According to HSE06@PBE, ordered Rb0.5Li0.5TaO3 in P4/mmm has a calculated direct gap E_g,dir of 4.013 eV.